Computed values

Q: What does r²SCAN+rVV10 give for Al_5/graphene (lowest-energy structure lying parallel to the surface)?
A: The shortest Al-Al distance within the cluster is 2.48 Å, the shortest distance to a surface C atom is 3.46 Å, the net Hirshfeld spin moment on the cluster is 0.8 μB and the adhesion energy against the free cluster frozen in this shape (positive if bound) is 0.64 eV.

Task: estimate the r²SCAN ΔSCF on r²SCAN+rVV10 geometries result for a Mg atom (bonded to 6 C, and to 2 O of the surface) of intact adsorbed MgCp2 on amorphous InGaZnO4 with a surface OH density of 6.9 nm⁻² (coverage 0.86 × 10¹⁴ cm⁻²) (remark: its lab check passed, but had no case like this; one small patch, and a learned potential made the glass; the surface is metastable, as it has a lower form; partly dissociated, with a bond stretched by over 18%; its calibration, in a metal, may not carry over; a bond of the surface opens).
Answer: core-level Mg 2p3/2 binding energy (from the vacuum level of the adsorbate-free surface, calibrated to one measured line) 55.31 eV

Task: estimate the r²SCAN on HSE06 geometries result for O_{C}–Vac_{Si} in 3C-SiC [No. 216] (3C polytype, charge 0, spin 1, about C3v symmetry, nucleus: Si with 4 C at 1.83 to 1.91 Å, 1.83 Å from the atom with the most spin, mean of 3 alike) (remark: the isotropic part lacks core polarization).
Answer: isotropic ²⁹Si hyperfine coupling a 12.5 MHz and axial ²⁹Si hyperfine coupling b (A∥ = a + 2b) 0.10 MHz

Task: estimate the PBE0-D3(BJ)/SMD//B3LYP-D4 with no outer waters and a literature proton hydration energy result for the aqueous equilibrium [Fe(C2H7O7P2)(H2O)4]²⁺ + H2O ⇌ [Fe(C2H7O7P2)(OH)(H2O)4]⁺ + H⁺ (ligand, in any protonation state: 1-hydroxyethane-1,1-diphosphonate) (remark: the same calculation in ωB97M-V/SMD missed its lab check; the method's mean absolute error on like measurements is 4.1 log units).
Answer: pKa at 25 °C -2.8

Task: estimate the r²SCAN+rVV10 result for a coherent epitaxial Rh film on V(100) (3 ML coverage) (remark: the slab's magnetism may be an artefact).
Answer: work function 4.43 eV, shortest distance from the first layer to substrate V 2.50 Å, Bader charge per atom of the first layer -0.77 e, magnitude of the top layer's Hirshfeld spin moment per atom 1.52 μB and top layer's d-band centre relative to the Fermi level -1.85 eV

Task: estimate the PBEsol result for Ti solute atom at the [1-10]-axis Σ11 symmetric tilt CSL boundary on the (332) plane of fcc Cu (one segregated atom for every 1.20 nm² of boundary) (remark: only its sign in r2SCAN was checked against measurements).
Answer: Rice-Wang change in the work of separation per solute atom (negative if embrittling) (solute at its most stable site on either fracture surface) 0.14 eV

Q: What does PBE0-D3(BJ)/SMD//B3LYP-D4 with 12 explicit outer waters give for the aqueous equilibrium [Ag(H2O)4]⁺ + SO4²⁻ ⇌ [Ag(SO4)(H2O)3]⁻ + H2O (ligand, in any protonation state: sulfate) (remark: the same calculation in ωB97M-V/SMD missed its lab check; the method's mean absolute error on like measurements is 2.2 log units)?
A: The log10 of the binding constant at 25 °C is 0.7.

Task: estimate the r²SCAN with semicore states result for an O atom (bonded to 2 Ga and 1 Zn at 1.82 to 1.94 Å) in amorphous phase of In-Ga-Zn-O with 2:2:1 cation stoichiometry (non-defective cell, melt-quench realization 7) (remark: such values missed their lab check; a learned potential made the glass; the sign means little, as η is near 1).
Answer: quadrupole coupling C_Q of ¹⁷O 3.82 MHz

Task: estimate the HSE06 result for the Sr-In-Pb compound Sr3In4Pb [No. 63] (r2SCAN-optimized geometry with lattice parameters a < b < c).
Answer: ballistic conductance per area (across the (001) plane) 0.0619 ×10¹⁵ S/m², ballistic conductance per area (across the (100) plane) 0.125 ×10¹⁵ S/m², ballistic conductance per area (across the (010) plane) 0.0869 ×10¹⁵ S/m², ballistic conductance per area (across the (110) plane) 0.120 ×10¹⁵ S/m², ballistic conductance per area (across the (101) plane) 0.121 ×10¹⁵ S/m² and ballistic conductance per area (across the (011) plane) 0.0812 ×10¹⁵ S/m²

Task: estimate the r²SCAN ΔSCF on r²SCAN+rVV10 geometries result for an O atom (in MoO2; bonded to Mo) of the adsorbed product of the step MoO2Cl* → MoO2* + Cl* (earlier: MoO2Cl2 dissociates at its bond to Cl) on clean Rh(111) (coverage 1.01 × 10¹⁴ cm⁻²) (remark: its lab check passed, but had no case like this; the product may have lower forms).
Answer: core-level O 1s binding energy (from the Fermi level, calibrated to one measured line) 528.96 eV

Task: estimate the PBE0-D3(BJ)//ωB97X-D3(BJ) result for the reaction RuFCl(g) + e⁻ → RuF⁺(g) + Cl⁻(g) + e⁻ (remark: not checked against measurements).
Answer: thermochemical threshold energy at 0 K 9.00 eV

Q: What does RPBE//r²SCAN+rVV10 give for the reaction HfCl2* + 2 F* → Hf vacancy + HfF2Cl2(g) at a top Hf atom (originally bonded to 5 F and 1 O) on amorphous HfO2 with 6.7 F per nm² (1.19 nm² cell) (remark: not checked against measurements; a state may be metastable; one patch of a glass that a learned potential made; the surface is metastable, as it has a lower form)?
A: The desorption energy of the etch product is 1.17 eV.

Q: What does rev-vdW-DF2 give for AlMe2Cl adsorbed on Ir(111), with a quarter layer of O in fcc hollows (2×2) (associative (non-dissociative) adsorption at 0.98 nm⁻²) (remark: not checked against measurements; at best metastable, as a reacted form is lower in r2SCAN+rVV10)?
A: The adsorption energy (against half a free [AlMe2Cl]2 molecule) is -1.25 eV.

Q: What does r²SCAN-D4//ωB97X-D3(BJ) give for the gas-phase dissociative electron attachment e⁻ + GaMe2(nPr) → GaMe(nPr)⁻ + CH3 (remark: not checked against measurements)?
A: The thermochemical threshold energy at 0 K is 2.03 eV.

Task: estimate the HISS result for an O vacancy with added H and F near the interface of amorphous Al2O3 on amorphous InGaZnO4 (1.2 Å into the amorphous Al2O3 from interface 1) (remark: one site in one model; includes a wider rearrangement of the stack; a lower structure may be missing; not checked against measurements).
Answer: passivation reaction energy (negative if exothermic) exchanging atoms with H2 molecules and F2 molecules (Fermi level at mid-gap of amorphous InGaZnO4) -4.22 eV and passivation reaction energy (negative if exothermic) from HF (Fermi level at mid-gap of amorphous InGaZnO4) -1.17 eV

Task: estimate the r²SCAN-D4//ωB97X-D3(BJ) result for the gas-phase ion-pair formation e⁻ + SiCl(NMe2) → SiCl⁺ + NMe2⁻ + e⁻ (remark: not checked against measurements).
Answer: thermochemical threshold energy at 0 K 10.89 eV

Q: What does r2SCAN give for interstitial Cl in VSi2 [P6222] (remark: not checked against measurements)?
A: The formation energy relative to that of Cl's most stable site (extreme V-rich limit, where a native defect costs no energy) is 5.28 eV, the formation energy relative to that of Cl's most stable site (extreme Si-rich limit, where a native defect costs no energy) is 4.44 eV and the formation energy relative to that of Cl's most stable site (chemical potentials midway between their two extremes) is 4.40 eV.

Q: What does a collision-limit estimate on ωB97M-V//PBE0-D3(BJ) give for the gas-phase reaction MoCl5(PMe3) → MoCl5 + PMe3 (remark: not checked against measurements)?
A: The log10 of an upper bound on the high-pressure rate constant in s⁻¹ (200 °C) is 3.0, the log10 of an upper bound on the high-pressure rate constant in s⁻¹ (300 °C) is 5.7 and the log10 of an upper bound on the high-pressure rate constant in s⁻¹ (400 °C) is 7.6.

Q: What does r²SCAN ΔSCF on r²SCAN+rVV10 geometries give for a Si atom (bonded to N and 3 C) of intact adsorbed trimethyl(pyrrolidino)silane on amorphous Al2O3 with a surface OH density of 7.2 nm⁻² (coverage 0.90 × 10¹⁴ cm⁻²) (remark: its lab check passed, but had no case like this; one small patch, and a learned potential made the glass; the surface is metastable, as it has a lower form; a bond of the surface opens)?
A: The core-level Si 2p3/2 binding energy (from the vacuum level of the adsorbate-free surface, calibrated to one measured line) is 106.43 eV.

Q: What does PBEsol give for Cr_{Ge} in diamond-cubic Ge (-1 charge state with 3 unpaired e⁻) (remark: from a small supercell, whose images affect the defect strongly; the host's gap nearly or wholly closes in this functional)?
A: The on-site force constant of Cr (softest direction) is 10.1 eV/Å², the on-site force constant of Cr (intermediate direction) is 10.1 eV/Å² and the on-site force constant of Cr (stiffest direction) is 11.7 eV/Å².

Q: What does detailed balance with unit sticking on r²SCAN+rVV10//rev-vdW-DF2 give for CH4 adsorbed on Si-terminated t-MoSi2(112) (remark: the same calculation in rev-vdW-DF2 missed its lab check on binding energies)?
A: The log10 of the desorption rate constant in s⁻¹ (200 °C) is 11.2, the log10 of the desorption rate constant in s⁻¹ (300 °C) is 11.3 and the log10 of the desorption rate constant in s⁻¹ (400 °C) is 11.3.

Q: What does r²SCAN with spin–orbit coupling + Boltzmann transport with a constant relaxation time give for Pt5SnP [P4/mmm] (r2SCAN structure) (remark: the same calculation in r2SCAN missed its lab check on Hall coefficients for a constant mean free path; the lattice has imaginary phonons at 295 K in one or more functionals; a component's sign depends on the scattering that is assumed)?
A: The ordinary weak-field Hall coefficient at 295 K (negative if electron-like) (field along a) is 2.12 ×10⁻¹⁰ m³/C, the ordinary weak-field Hall coefficient at 295 K (negative if electron-like) (field along c) is -1.90 ×10⁻¹⁰ m³/C and the ordinary weak-field Hall coefficient at 295 K (negative if electron-like) (averaged over directions) is 0.780 ×10⁻¹⁰ m³/C.

Task: estimate the r²SCAN ΔSCF on r²SCAN+rVV10 geometries result for a Si atom (in ClHSi; bonded to H and Cl, and to O and 2 Ru of the surface) of reacted SiH3Cl (split into ClHSi (on O and Ru) and 2 × H (on Ru)) on (0001) face of ruthenium with 25% of its hcp hollows filled by oxygen in a 2×2 superstructure (coverage 0.99 × 10¹⁴ cm⁻²) (remark: its lab check passed, but had no case like this; other products may be lower).
Answer: core-level Si 2p3/2 binding energy (from the Fermi level, calibrated to one measured line) 100.31 eV

Q: What does PBEsol ΔSCF on r²SCAN+rVV10 geometries give for clean anatase TiO2(101) (remark: its calibration, in a metal, may not carry over)?
A: The core-level Ti 2p3/2 binding energy (interior line, about 6 Å deep, from the vacuum level, calibrated to one measured line) is 462.98 eV.